Calculated properties

- Ag5(PO4)Te (space group P4/nmm): r2SCAN meta-GGA square root of the c-axis mean-square displacement (MSD) of Te at 298 K 0.105 Å, root-mean-square displacement of tellurium perpendicular to the c axis at 298 K 0.110 Å
- NdPS (space group Pnma): r2SCAN meta-GGA Nd rms displacement from equilibrium along a, ⟨u_a²⟩^(1/2), at 298 K 0.072 Å, root-mean-square displacement of neodymium atoms along b at 298 K 0.070 Å, square root of the c-axis mean-square displacement (MSD) of Nd at 298 K 0.083 Å, P rms displacement from equilibrium along a, ⟨u_a²⟩^(1/2), at 298 K 0.086 Å, root-mean-square displacement of phosphorus atoms along b at 298 K 0.084 Å, square root of the c-axis mean-square displacement (MSD) of P at 298 K 0.085 Å
- Y3Co2Ge4 (space group C2/m): r2SCAN meta-GGA Y rms displacement from equilibrium along a, ⟨u_a²⟩^(1/2), at 298 K 0.077 Å, root-mean-square displacement of yttrium atoms along b at 298 K 0.079 Å, square root of the c-axis mean-square displacement (MSD) of Y at 298 K 0.073 Å, Co rms displacement from equilibrium along a, ⟨u_a²⟩^(1/2), at 298 K 0.083 Å, root-mean-square displacement of cobalt atoms along b at 298 K 0.072 Å, square root of the c-axis mean-square displacement (MSD) of Co at 298 K 0.079 Å
- YWO4 (space group C2): r²SCAN+U Y rms displacement from equilibrium along a, ⟨u_a²⟩^(1/2), at 298 K 0.065 Å, root-mean-square displacement of yttrium atoms along b at 298 K 0.064 Å, square root of the c-axis mean-square displacement (MSD) of Y at 298 K 0.067 Å, W rms displacement from equilibrium along a, ⟨u_a²⟩^(1/2), at 298 K 0.056 Å, root-mean-square displacement of tungsten atoms along b at 298 K 0.062 Å, square root of the c-axis mean-square displacement (MSD) of W at 298 K 0.055 Å
- Sr2CaMoO6 (space group P21/c): r2SCAN meta-GGA Mo rms displacement from equilibrium along a, ⟨u_a²⟩^(1/2), at 298 K 0.062 Å, root-mean-square displacement of molybdenum atoms along b at 298 K 0.062 Å, square root of the c-axis mean-square displacement (MSD) of Mo at 298 K 0.062 Å, O rms displacement from equilibrium along a, ⟨u_a²⟩^(1/2), at 298 K 0.094 Å, root-mean-square displacement of oxygen atoms along b at 298 K 0.096 Å, square root of the c-axis mean-square displacement (MSD) of O at 298 K 0.096 Å
- Na2C3O2 (space group C2/c): r2SCAN meta-GGA O rms displacement from equilibrium along a, ⟨u_a²⟩^(1/2), at 298 K 0.137 Å, root-mean-square displacement of oxygen atoms along b at 298 K 0.122 Å, square root of the c-axis mean-square displacement (MSD) of O at 298 K 0.151 Å
- Sr6CaSn(BO3)6 (space group R-3): r2SCAN meta-GGA square root of the c-axis mean-square displacement (MSD) of Sr at 298 K 0.086 Å, root-mean-square displacement of strontium perpendicular to the c axis at 298 K 0.091 Å, square root of the c-axis mean-square displacement (MSD) of Ca at 298 K 0.078 Å, root-mean-square displacement of calcium perpendicular to the c axis at 298 K 0.084 Å, square root of the c-axis mean-square displacement (MSD) of Sn at 298 K 0.062 Å, root-mean-square displacement of tin perpendicular to the c axis at 298 K 0.067 Å
- K2TiF5 (space group Pnma): r²SCAN+U F rms displacement from equilibrium along a, ⟨u_a²⟩^(1/2), at 298 K 0.137 Å, root-mean-square displacement of fluorine atoms along b at 298 K 0.133 Å, square root of the c-axis mean-square displacement (MSD) of F at 298 K 0.147 Å
- CaLa2TiO6 (space group P2_1/c): r2SCAN meta-GGA Ca rms displacement from equilibrium along a, ⟨u_a²⟩^(1/2), at 298 K 0.071 Å, root-mean-square displacement of calcium atoms along b at 298 K 0.070 Å, square root of the c-axis mean-square displacement (MSD) of Ca at 298 K 0.073 Å, La rms displacement from equilibrium along a, ⟨u_a²⟩^(1/2), at 298 K 0.080 Å, root-mean-square displacement of lanthanum atoms along b at 298 K 0.076 Å, square root of the c-axis mean-square displacement (MSD) of La at 298 K 0.080 Å
- Hf2ZrNi4As4 (space group Pm): r2SCAN meta-GGA Ni rms displacement from equilibrium along a, ⟨u_a²⟩^(1/2), at 298 K 0.087 Å, root-mean-square displacement of nickel atoms along b at 298 K 0.078 Å, square root of the c-axis mean-square displacement (MSD) of Ni at 298 K 0.076 Å, As rms displacement from equilibrium along a, ⟨u_a²⟩^(1/2), at 298 K 0.070 Å, root-mean-square displacement of arsenic atoms along b at 298 K 0.067 Å, square root of the c-axis mean-square displacement (MSD) of As at 298 K 0.073 Å
- ordered NiGe0.5Si0.5 (space group Pmc2_1): r2SCAN meta-GGA Si rms displacement from equilibrium along a, ⟨u_a²⟩^(1/2), at 298 K 0.072 Å, root-mean-square displacement of silicon atoms along b at 298 K 0.077 Å, square root of the c-axis mean-square displacement (MSD) of Si at 298 K 0.074 Å
- LiSrFeF6 (space group P2_1/c): r²SCAN+U Li rms displacement from equilibrium along a, ⟨u_a²⟩^(1/2), at 298 K 0.119 Å, root-mean-square displacement of lithium atoms along b at 298 K 0.124 Å, square root of the c-axis mean-square displacement (MSD) of Li at 298 K 0.152 Å, Sr rms displacement from equilibrium along a, ⟨u_a²⟩^(1/2), at 298 K 0.094 Å, root-mean-square displacement of strontium atoms along b at 298 K 0.096 Å, square root of the c-axis mean-square displacement (MSD) of Sr at 298 K 0.089 Å
- Sr3Al2MoO9 (space group P-3m1): r2SCAN meta-GGA square root of the c-axis mean-square displacement (MSD) of Sr at 298 K 0.072 Å, root-mean-square displacement of strontium perpendicular to the c axis at 298 K 0.073 Å, square root of the c-axis mean-square displacement (MSD) of Al at 298 K 0.060 Å, root-mean-square displacement of aluminum perpendicular to the c axis at 298 K 0.060 Å, square root of the c-axis mean-square displacement (MSD) of Mo at 298 K 0.050 Å, root-mean-square displacement of molybdenum perpendicular to the c axis at 298 K 0.051 Å
- MgCd2ZnO4 (space group Imma): r2SCAN meta-GGA Zn rms displacement from equilibrium along a, ⟨u_a²⟩^(1/2), at 298 K 0.078 Å, root-mean-square displacement of zinc atoms along b at 298 K 0.080 Å, square root of the c-axis mean-square displacement (MSD) of Zn at 298 K 0.081 Å, O rms displacement from equilibrium along a, ⟨u_a²⟩^(1/2), at 298 K 0.080 Å, root-mean-square displacement of oxygen atoms along b at 298 K 0.081 Å, square root of the c-axis mean-square displacement (MSD) of O at 298 K 0.081 Å
- Cs2GeSe4 (space group C2/m): r²SCAN+rVV10 Se rms displacement from equilibrium along a, ⟨u_a²⟩^(1/2), at 298 K 0.146 Å, root-mean-square displacement of selenium atoms along b at 298 K 0.170 Å, square root of the c-axis mean-square displacement (MSD) of Se at 298 K 0.150 Å
- BaZnOSe (space group P3m1): r2SCAN meta-GGA square root of the c-axis mean-square displacement (MSD) of Se at 298 K 0.118 Å, root-mean-square displacement of selenium perpendicular to the c axis at 298 K 0.099 Å
- GdFeO3 (space group Pnma): r²SCAN+U Gd rms displacement from equilibrium along a, ⟨u_a²⟩^(1/2), at 298 K 0.065 Å, root-mean-square displacement of gadolinium atoms along b at 298 K 0.071 Å, square root of the c-axis mean-square displacement (MSD) of Gd at 298 K 0.070 Å, Fe rms displacement from equilibrium along a, ⟨u_a²⟩^(1/2), at 298 K 0.064 Å, root-mean-square displacement of iron atoms along b at 298 K 0.061 Å, square root of the c-axis mean-square displacement (MSD) of Fe at 298 K 0.063 Å
- Sr5Ga2N4 (space group Cmce): r2SCAN meta-GGA Sr rms displacement from equilibrium along a, ⟨u_a²⟩^(1/2), at 298 K 0.097 Å, root-mean-square displacement of strontium atoms along b at 298 K 0.094 Å, square root of the c-axis mean-square displacement (MSD) of Sr at 298 K 0.098 Å, Ga rms displacement from equilibrium along a, ⟨u_a²⟩^(1/2), at 298 K 0.128 Å, root-mean-square displacement of gallium atoms along b at 298 K 0.080 Å, square root of the c-axis mean-square displacement (MSD) of Ga at 298 K 0.087 Å
- Co7O2(AsO6)(AsO4) (space group Imma): r²SCAN+U O rms displacement from equilibrium along a, ⟨u_a²⟩^(1/2), at 298 K 0.078 Å, root-mean-square displacement of oxygen atoms along b at 298 K 0.074 Å, square root of the c-axis mean-square displacement (MSD) of O at 298 K 0.078 Å
- Rb2Hg(SeO3)2 (space group R-3m): r2SCAN meta-GGA square root of the c-axis mean-square displacement (MSD) of O at 298 K 0.154 Å, root-mean-square displacement of oxygen perpendicular to the c axis at 298 K 0.153 Å
- LaRhIn5 (space group P4/mmm): r2SCAN meta-GGA square root of the c-axis mean-square displacement (MSD) of La at 298 K 0.077 Å, root-mean-square displacement of lanthanum perpendicular to the c axis at 298 K 0.074 Å, square root of the c-axis mean-square displacement (MSD) of Rh at 298 K 0.087 Å, root-mean-square displacement of rhodium perpendicular to the c axis at 298 K 0.079 Å, square root of the c-axis mean-square displacement (MSD) of In at 298 K 0.097 Å, root-mean-square displacement of indium perpendicular to the c axis at 298 K 0.103 Å
- LiMnF4·H2O (space group Pnma): r²SCAN+U Li rms displacement from equilibrium along a, ⟨u_a²⟩^(1/2), at 298 K 0.115 Å, root-mean-square displacement of lithium atoms along b at 298 K 0.138 Å, square root of the c-axis mean-square displacement (MSD) of Li at 298 K 0.141 Å, Mn rms displacement from equilibrium along a, ⟨u_a²⟩^(1/2), at 298 K 0.082 Å, root-mean-square displacement of manganese atoms along b at 298 K 0.079 Å, square root of the c-axis mean-square displacement (MSD) of Mn at 298 K 0.082 Å
- Cs2Al2O(AsO4)2 (space group P-1): r2SCAN meta-GGA Cs rms displacement from equilibrium along a, ⟨u_a²⟩^(1/2), at 298 K 0.143 Å, root-mean-square displacement of cesium atoms along b at 298 K 0.157 Å, square root of the c-axis mean-square displacement (MSD) of Cs at 298 K 0.156 Å, Al rms displacement from equilibrium along a, ⟨u_a²⟩^(1/2), at 298 K 0.094 Å, root-mean-square displacement of aluminum atoms along b at 298 K 0.089 Å, square root of the c-axis mean-square displacement (MSD) of Al at 298 K 0.114 Å
- Fe(H2PO4)2·2H2O (space group P2_1/c): r²SCAN+U+rVV10 Fe rms displacement from equilibrium along a, ⟨u_a²⟩^(1/2), at 298 K 0.098 Å, root-mean-square displacement of iron atoms along b at 298 K 0.087 Å, square root of the c-axis mean-square displacement (MSD) of Fe at 298 K 0.091 Å, H rms displacement from equilibrium along a, ⟨u_a²⟩^(1/2), at 298 K 0.164 Å, root-mean-square displacement of hydrogen atoms along b at 298 K 0.165 Å, square root of the c-axis mean-square displacement (MSD) of H at 298 K 0.157 Å
- plumboselite (Pb3O2(SeO3)): r²SCAN+rVV10 Pb rms displacement from equilibrium along a, ⟨u_a²⟩^(1/2), at 298 K 0.111 Å, root-mean-square displacement of lead atoms along b at 298 K 0.109 Å, square root of the c-axis mean-square displacement (MSD) of Pb at 298 K 0.111 Å, Se rms displacement from equilibrium along a, ⟨u_a²⟩^(1/2), at 298 K 0.099 Å, root-mean-square displacement of selenium atoms along b at 298 K 0.101 Å, square root of the c-axis mean-square displacement (MSD) of Se at 298 K 0.098 Å
- infinite-layer SrFeO2: r²SCAN+U square root of the c-axis mean-square displacement (MSD) of Sr at 298 K 0.075 Å, root-mean-square displacement of strontium perpendicular to the c axis at 298 K 0.077 Å, square root of the c-axis mean-square displacement (MSD) of Fe at 298 K 0.083 Å, root-mean-square displacement of iron perpendicular to the c axis at 298 K 0.064 Å, square root of the c-axis mean-square displacement (MSD) of O at 298 K 0.111 Å, root-mean-square displacement of oxygen perpendicular to the c axis at 298 K 0.075 Å
- SrGa2Te4 (space group Cccm): r²SCAN+rVV10 Te rms displacement from equilibrium along a, ⟨u_a²⟩^(1/2), at 298 K 0.113 Å, root-mean-square displacement of tellurium atoms along b at 298 K 0.117 Å, square root of the c-axis mean-square displacement (MSD) of Te at 298 K 0.116 Å
- Ga2Ti7O6 (space group C2/m): r2SCAN meta-GGA Ga rms displacement from equilibrium along a, ⟨u_a²⟩^(1/2), at 298 K 0.060 Å, root-mean-square displacement of gallium atoms along b at 298 K 0.078 Å, square root of the c-axis mean-square displacement (MSD) of Ga at 298 K 0.064 Å, Ti rms displacement from equilibrium along a, ⟨u_a²⟩^(1/2), at 298 K 0.062 Å, root-mean-square displacement of titanium atoms along b at 298 K 0.062 Å, square root of the c-axis mean-square displacement (MSD) of Ti at 298 K 0.066 Å
- Y2ScSbO7 (space group Imma): r2SCAN meta-GGA Sb rms displacement from equilibrium along a, ⟨u_a²⟩^(1/2), at 298 K 0.051 Å, root-mean-square displacement of antimony atoms along b at 298 K 0.048 Å, square root of the c-axis mean-square displacement (MSD) of Sb at 298 K 0.050 Å, O rms displacement from equilibrium along a, ⟨u_a²⟩^(1/2), at 298 K 0.080 Å, root-mean-square displacement of oxygen atoms along b at 298 K 0.075 Å, square root of the c-axis mean-square displacement (MSD) of O at 298 K 0.077 Å
- BaCuMgF7 (space group P21/c): r2SCAN meta-GGA Mg rms displacement from equilibrium along a, ⟨u_a²⟩^(1/2), at 298 K 0.088 Å, root-mean-square displacement of magnesium atoms along b at 298 K 0.085 Å, square root of the c-axis mean-square displacement (MSD) of Mg at 298 K 0.083 Å, F rms displacement from equilibrium along a, ⟨u_a²⟩^(1/2), at 298 K 0.106 Å, root-mean-square displacement of fluorine atoms along b at 298 K 0.102 Å, square root of the c-axis mean-square displacement (MSD) of F at 298 K 0.103 Å
- CuCrP2Se6 (space group C2): r²SCAN+rVV10 (remark: At 298 K the displacement of Cu is too large for harmonic theory to hold) Cu rms displacement from equilibrium along a, ⟨u_a²⟩^(1/2), at 298 K 0.424 Å, root-mean-square displacement of copper atoms along b at 298 K 0.347 Å, square root of the c-axis mean-square displacement (MSD) of Cu at 298 K 0.450 Å, Cr rms displacement from equilibrium along a, ⟨u_a²⟩^(1/2), at 298 K 0.088 Å, root-mean-square displacement of chromium atoms along b at 298 K 0.088 Å, square root of the c-axis mean-square displacement (MSD) of Cr at 298 K 0.117 Å
- BaMn(BO3)2 (space group R-3): r²SCAN+U square root of the c-axis mean-square displacement (MSD) of Ba at 298 K 0.083 Å, root-mean-square displacement of barium perpendicular to the c axis at 298 K 0.092 Å, square root of the c-axis mean-square displacement (MSD) of Mn at 298 K 0.078 Å, root-mean-square displacement of manganese perpendicular to the c axis at 298 K 0.055 Å, square root of the c-axis mean-square displacement (MSD) of B at 298 K 0.083 Å, root-mean-square displacement of boron perpendicular to the c axis at 298 K 0.067 Å